First-principles data

β-phase Si$_{3}$N$_{4}$(0001) at coverages of 6.0 NH$_{2}$ nm⁻² and 6.0 NH nm⁻², reaction Ga-N-H* + TiCl4 → Ga-N-TiCl3* + HCl (next cycle's ligand exchange; following N-H* + GaMe3 → N-GaMe2* + CH4 and then N-GaMe2* + NH3 → N-GaMe(NH2)* + CH4 and then N-GaMe(NH2)* + NH3 → N-Ga(NH2)2* + CH4; the grafted Ga is bonded to one N and one NH2 of the surface), cell area 1.50 nm²; rev-vdW-DF2//r2SCAN+rVV10 (remark: not checked against measurements); adsorption energy prior to reaction (negative values indicate binding) -1.84 eV; E$_{rxn}$ (non-interacting reactants to non-interacting products) -0.09 eV; E$_{rxn}$ at the preferred site among those considered (non-interacting reactants to non-interacting products) -0.61 eV; reaction energy ΔE from non-interacting reactants to adsorbed products, desorption not included -1.12 eV; energy change on desorption of the product molecule (adsorbed → gas) 1.03 eV
otherwise clean InP(111)A-2×2, reaction H2(g) + CH3* → H* + CH4(g) (exchange with a surface group; the molecule's H atom bonds to the surface group's C atom, and the rest of the molecule stays on the surface) at a surface In atom, a neighbouring P bears H, 1.80 nm² cell; HSE06-D3(BJ)//r2SCAN+rVV10 (remark: not checked against measurements); adsorption energy prior to reaction, negative for binding -0.09 eV; reaction energy with both reactants and products at infinite separation -0.44 eV; product-complex energy relative to the separated reactants (products adsorbed, not yet desorbed) -0.64 eV; energy needed to release the adsorbed product into the gas phase 0.20 eV
2×1-reconstructed Ge(001), otherwise H-terminated, reaction Si3H8(g) → Si2H5* + SiH3* (dissociative adsorption; Si2H5 goes to the Ge atom and SiH3 to the Sn atom) at the two atoms of one dimer (bare Ge and bare Sn), 2.56 nm² supercell; RPBE//r2SCAN+rVV10 (remark: not checked against measurements); adsorption energy prior to reaction, negative for binding 0.23 eV; reaction energy for the lowest-energy site found, from separated reactants to product -0.78 eV
bare InAs(110) surface, reaction InMe3 → InMe2* + Me* (dissociative adsorption), 1.57 nm² supercell; rev-vdW-DF2//r2SCAN+rVV10 (remark: not checked against measurements); adsorption energy prior to reaction, negative for binding -0.96 eV; E(product) − E(separated reactants) -1.21 eV